First-principles data

Compound  Symmetry  Theory  Remark  Result  expt.
HfRhAu2  P4/mmm  PET-OMat-S (machine-learned potential)  without LO-TO splitting  highest phonon wavenumber at q = 0 (without LO–TO splitting) 172 cm⁻¹  -
orthorhombic HfS2  Pbca  r2SCAN meta-GGA  -  static k value 22.0  HfS2 (CdI2 type, P-3m1): static permittivity 23.1 (in the basal plane, 298 K, infrared reflectance)